1. PtNiCu$_{2}$ (I4/mmm), substitutional rhodium impurity at the nickel site, site fraction 1/8: BEEF-vdW (remark: doubtful: it includes the strain energy of another functional's geometry) substitution energy 0.32 eV
2. BaSc$_{2}$ZrO$_{6}$ (Pmn2$_{1}$), substitutional lead impurity at the barium site, site fraction 1/4: MACE-MPA-0 (machine-learned potential) substitution energy 3.55 eV
3. La$_{2}$AgIr$_{3}$Ge$_{4}$ (C222), substitutional nickel impurity at the iridium site (4-fold site), site fraction 1/9: DFT (PBEsol) substitution energy 0.16 eV
4. MgCuSi (P31m), substitutional tin impurity at the silicon site (next to 6 Cu and 3 Mg), site fraction 1/9: DFT (PBEsol) substitution energy 0.17 eV
5. KICl2 (R-3m), Se substituting for I, 1 in 7: DFT (r2SCAN) substitution energy 1.55 eV
6. B3 magnesium telluride, substitutional phosphorus impurity at the tellurium site, site fraction 1/16: BLYP (remark: doubtful: it includes the strain energy of another functional's geometry) substitution energy 1.97 eV
7. Ba$_{2}$Ir$_{2}$SnSi (P4mm), substitutional germanium impurity at the tin site, site fraction 1/4: DFT-LDA (remark: doubtful: it includes the strain energy of another functional's geometry) substitution energy -0.40 eV
8. La2ScIr4Sb3 (C222), Cu substituting for Ir (site 1 of 3), 1 in 12: optB88-vdW (remark: doubtful: it includes the strain energy of another functional's geometry) substitution energy -0.14 eV
9. SrRhGeSi$_{2}$ (I4mm), substitutional gallium impurity at the silicon site, site fraction 1/10: DFT (r2SCAN) substitution energy 0.05 eV
10. CsScS2 (R3m), Sb substituting for S (site 2 of 2), 1 in 14: DFT-LDA (remark: doubtful: it includes the strain energy of another functional's geometry) substitution energy 3.96 eV
11. LaPd$_{9}$In$_{2}$ (P4/mmm), substitutional gallium impurity at the indium site, site fraction 1/4: DFT (r2SCAN) substitution energy 0.18 eV
12. CaYS$_{2}$ (R$\bar{3}$m), substitutional lead impurity at the calcium site, site fraction 1/7: PET-OMat-S (machine-learned potential) substitution energy 3.91 eV
13. Ti2Nb4CN5 (P1), O substituting for N (site 1 of 5), 1 in 15: DFT (r2SCAN) substitution energy -1.68 eV
14. V$_{2}$Te (P4/nmm), substitutional sulfur impurity at the tellurium site, site fraction 1/8: HSE06+D3(BJ) substitution energy -1.50 eV
15. InGaPSb (P3m1), substitutional sulfur impurity at the phosphorus site, site fraction 1/9: DFT (r2SCAN) (remark: doubtful) substitution energy 0.07 eV
16. Ag$_{3}$Cu$_{4}$ (I4/mmm), substitutional platinum impurity at the silver site (12-fold site), site fraction 1/15: MACE-MPA-0 (machine-learned potential) substitution energy -0.05 eV
17. MgCd7Se6Te2 (C2), As substituting for Se (site 2 of 3), 1 in 18: r²SCAN+D3(BJ) substitution energy 2.46 eV
18. Zr3TaSi2 (Fmm2), Nb substituting for Ta, 1 in 6: TM (remark: doubtful: it includes the strain energy of another functional's geometry) substitution energy -0.10 eV
19. β-MoGe2 (I4/mmm), Ta substituting for Ge, 1 in 18: mBEEF (remark: doubtful: it includes the strain energy of another functional's geometry) substitution energy 1.43 eV
20. 2H-barium nickelate, substitutional europium impurity at the barium site, site fraction 1/6: DFT (r2SCAN) substitution energy -0.03 eV
21. perovskite Ti$_{3}$AlC, substitutional bismuth impurity at the aluminum site, site fraction 1/8: r²SCAN+SOC substitution energy 1.21 eV
22. Zr$_{3}$SiN (Cmcm), substitutional indium impurity at the silicon site, site fraction 1/6: DFT (r2SCAN) substitution energy 1.75 eV
23. Rb$_{2}$LiAlH$_{6}$ (Fm$\bar{3}$m), substitutional cesium impurity at the rubidium site, site fraction 1/8: hybrid DFT (HSE06) substitution energy 0.18 eV
24. cubic titanium disulfide (Fd$\bar{3}$m), substitutional tantalum impurity at the titanium site, site fraction 1/16: r²SCAN+D3(BJ)-ATM+SOC substitution energy 0.62 eV